First-principles data

Formula & Symmetry & System & experimental value & Functional & Remark & Result \\
\hline
YScAgIn & F-43m & - & - & SevenNet-l3i5 (machine-learned potential) & - & wavenumber of the lowest-lying optical phonon at the Brillouin zone centre (negative if imaginary) 35.25 cm⁻¹ \\
Au$_2$CuAg & Pmm2 & - & - & PBEsol & - & room-temperature resistivity 4 uOhm cm \\
AgCuZrMg & F$\bar{4}$3m & - & - & HSE06 & - & wavenumber of the lowest-lying optical phonon at the Brillouin zone centre (negative if imaginary) 102.9 cm⁻¹ \\
Zr$_5$HfN$_2$ & C2 & - & - & HSE12s & - & calculated energy band gap 0.0 eV \\
Y2NBi & P4/nmm & - & - & r²SCAN & - & formation energy -1.5 eV per atom \\
HgMgSe$_2$ & I$\bar{4}$2d & +2% strain along the [001] axis, no transverse cell relaxation & - & TM & - & ΔE vs. the undeformed cell 2.034 meV per atom; σ (uniaxial, tension positive) 1.203 GPa \\
CaLiBi & I4/mmm & on the lattice of CaMgBi & - & r²SCAN & without LO-TO splitting & maximum zone-center phonon frequency (no LO-TO splitting) 286 cm⁻¹ \\
CdS & P6$_3$mc & at 10 GPa & CdS (greenockite, P63mc) at ambient pressure: refractive index = 2.506 (at 589 nm, anisotropic crystal); CdS (wurtzite, P63mc) at ambient pressure: electronic permittivity = 5.2 (298 K) & PBEsol & doubtful & ε$_∞$ (isotropic average) 6.296; n$_{avg}$ (long-wavelength limit, mean over directions) 2.509 \\
Al$_2$GaSbP$_2$ & Cm & - & - & PET-MAD-S 1.6 (machine-learned potential) & - & volume 23 Å3/atom \\
Zr4PdAg & Cmmm & - & - & r²SCAN & - & volume 21 Å3/atom \\
ecandrewsite (TiZnO$_3$) & - & - & - & r2SCAN+rVV10 & - & volume 10 Å3/atom \\
HgCd$_2$Mg$_2$Te$_5$ & R3m & - & - & HSE06 & - & calculated energy band gap 1.3 eV \\